Hf-Au compound HfAu3 (space group Pmmn) by Ziman's formula (on r²SCAN's electron-phonon coupling, with PBEsol's spin-orbit correction) → rise of the phonon-limited resistivity with temperature at 300 K in r2SCAN, with any correction for spin-orbit coupling 0.342 % per K
Ti-W compound TiW7 (space group R-3m), spin-orbit: if heavy by Ziman's formula (on r²SCAN's electron-phonon coupling, with PBEsol's spin-orbit correction) → rise of the phonon-limited resistivity with temperature at 300 K in r2SCAN, with any correction for spin-orbit coupling 0.376 % per K
Li-Au-Bi compound LiAuBi (space group F-43m) by Ziman's formula (on r²SCAN's electron-phonon coupling, with PBEsol's spin-orbit correction) → rise of the phonon-limited resistivity with temperature at 300 K in r2SCAN, with any correction for spin-orbit coupling 0.348 % per K
Y2Rh2Sn (space group C2/c) by Ziman's formula (on r²SCAN's electron-phonon coupling, with PBEsol's spin-orbit correction) → rise of the phonon-limited resistivity with temperature at 300 K in r2SCAN, with any correction for spin-orbit coupling 0.350 % per K